Computed values

Q: What does r2SCAN give for a regular Ge-Ge bond with an additional H atom near the interface of GeO₂ on Ge(001) after nitridation of the GeO₂ (1.1 Å into the Ge from interface 2) (remark: one site in one model; the passivant doesn't stay bonded at the defect; the defect moves or rebonds away from this site; its depth differs with its charge; not checked against measurements)?
A: The energy gained on binding a free hydrogen atom when the Fermi level lies at the conduction band minimum of germanium is 2.12 eV.

Q: What does r2SCAN give for near-interface N_O plus H in an a-Al₂O₃/a-InGaZn₄O₇ stack (2.2 Å into the amorphous InGaZn4O7 from interface 1) (remark: one site in one model; includes a wider rearrangement of the stack; the passivant doesn't stay bonded at the defect; not checked against measurements)?
A: The binding energy of H relative to a free H atom (positive if bound), charge state +3 before and after binding is 3.48 eV.

Q: What does HSE06 give for P on Si's site with added H near the interface of HfO2/SiO2 on Si0.75Ge0.25(001) strained to Si (7.3 Å into the Si0.75Ge0.25 from interface 1, the upper (001) face of Si0.75Ge0.25 against SiO2) (remark: one site in one model; the passivant doesn't stay bonded at the defect; not checked against measurements)?
A: The energy released on binding a free H atom when EF lies at the top of the Si₀.₇₅Ge₀.₂₅ valence band is 0.87 eV.

Q: What does r2SCAN give for an O vacancy with one extra H atom near the interface between (001)-oriented bixbyite In₂O₃ and an amorphous Al₂O₃ overlayer (0.0 Å into the amorphous Al2O3 from interface 2) (remark: one site in one model; includes a wider rearrangement of the stack; a lower structure may be missing; the passivant doesn't stay bonded at the defect; its depth differs with its charge; not checked against measurements)?
A: The BE w.r.t. free H atom (positive = bound, EF at bixbyite In₂O₃ CB edge) is 3.14 eV.

Task: estimate the HSE06 result for a Ga vacancy with added H near the interface of Al2SiO5 on GaN(0001) (3.5 Å into the GaN from interface 1, the Ga face, (0001), of GaN against Al2SiO5) (remark: one site in one model; not checked against measurements).
Answer: binding energy of H relative to a free H atom (positive if bound), charge state 0 before and after binding 4.86 eV, binding energy of H relative to a free H atom (positive if bound), charge state -1 before and after binding 5.06 eV, binding energy of H relative to a free H atom (positive if bound), charge state -2 before and after binding 5.07 eV and H binding energy Eb (free-atom reference, positive if bound, EF at the GaN CBM) 4.26 eV

Task: estimate the HSE06 result for a regular Si-Si bond with an added H atom near the SiO₂/Si₀.₇₅Ge₀.₂₅(001) interface, Si₀.₇₅Ge₀.₂₅ strained to Si (1.5 Å into the Si0.75Ge0.25 from interface 1) (remark: one site in one model; the passivant doesn't stay bonded at the defect; the defect moves or rebonds away from this site; not checked against measurements).
Answer: binding energy of H relative to a free H atom (positive if bound), charge state 0 before and after binding 1.98 eV, energy released on binding a free H atom when EF lies at the top of the Si₀.₇₅Ge₀.₂₅ valence band 2.03 eV, H binding energy relative to the gas-phase atom (positive when bound, EF midway between the VBM and CBM of Si₀.₇₅Ge₀.₂₅) 1.98 eV and H binding energy Eb (free-atom reference, positive if bound, EF at the Si₀.₇₅Ge₀.₂₅ CBM) 2.12 eV